We ran r²SCAN on Ru solute at the bcc Mo Σ5 (001) twist grain boundary (solute swapped for a Mo atom 0.4 Å from the plane of the boundary, one per 0.99 nm² of boundary area) (remark: this method missed its lab check) and found that its segregation energy relative to a substitutional site in bulk Mo (negative = favorable segregation) is -1.13 eV. When In at the Mo/SiO$_2$ coincidence phase boundary, (110) plane of Mo against the O-terminated (0001) plane of α-quartz SiO$_2$ (solute at the most compressed of the Mo sites, 1.19 nm² of interface per solute, matching 17:6 surface unit cells, rotated 4.7°, SiO$_2$ at -0.9% and -4.3% strain) is calculated with r²SCAN (remark: not checked against measurements; an idealized interface, with no sites tried inside the SiO2; the partner has distorted), the segregation energy relative to a substitutional site in bulk Mo (negative = favorable segregation) is -0.19 eV. We ran RPBE on interfacial Hf in the Mo(110)/Al$_2$O$_3$(0001) coincidence interface (alpha polymorph of Al$_2$O$_3$, Al-terminated) (interfacial solute density of one atom per 0.77 nm², 11:4 surface cells in coincidence at 7.1°, Al$_2$O$_3$ side strained by 2.4% and -3.9%) (remark: not checked against measurements; an idealized interface, with no sites tried inside the Al2O3; the cell's two interfaces act on each other across the thin layer) and found that its minimum segregation energy over all sites, relative to a substitutional site in bulk Mo (negative if bound) is -1.87 eV. When Ir at the coincidence-site interface joining Mo(001) to TiN(001) (solute at an Mo site, 1.8 Å from the interface plane, 0.79 nm² of interface per solute atom, matching 8:9 surface unit cells, rotated 45°, TiN at -0.7% and -0.7% strain) is calculated with r²SCAN (remark: not checked against measurements; an idealized interface, with no sites tried inside the TiN), the segregation energy relative to a substitutional site in bulk Mo (negative = favorable segregation) is -2.59 eV. When Ag at the coincidence interface of Mo(110) with two sheets of graphene (solute coverage of one atom per 1.12 nm², surface unit cells matched 16:22, relative rotation 6.2°, -0.1% and -2.6% strain on graphene) is calculated with r2SCAN+rVV10 (remark: not checked against measurements; an idealized interface, with no sites tried inside the graphene), the minimum segregation energy over all sites, relative to a substitutional site in bulk Mo (negative if bound) is -1.39 eV. When the Zr-decorated Mo(110)–bcc Ta(110) coincidence interface (replacing the most compressed Mo, coverage one solute atom per 0.63 nm², 9:8 matching of surface cells, rotation 19.5°, Ta strain 1.1% and 1.1%) is calculated with r²SCAN (remark: not checked against measurements; an idealized interface, with no sites tried inside the Ta; an atom of the conductor has entered the other material), the segregation energy relative to a substitutional site in bulk Mo (negative = favorable segregation) is 0.13 eV. We ran PBEsol on Mn at the coincidence interface of Mo(110) with N-terminated wurtzite AlN(000-1) (one solute atom per 0.84 nm², matched at 6:5 surface cells, rotated by 19.5°, AlN strained by 1.4% and -0.6%) (remark: not checked against measurements; an idealized interface, with no sites tried inside the AlN) and found that its minimum segregation energy over all sites, relative to a substitutional site in bulk Mo (negative if bound) is -0.41 eV. When Ta solute atom at a CSL interface of Mo(110) and Ti(0001) (1 solute per 1.05 nm², 15:14 surface unit cell match, twist angle 0.4°, Ti strain 1.4% and -0.6%) is calculated with PBEsol (remark: not checked against measurements; an idealized interface, with no sites tried inside the Ti; the partner has distorted), the minimum segregation energy over all sites, relative to a substitutional site in bulk Mo (negative if bound) is 0.09 eV.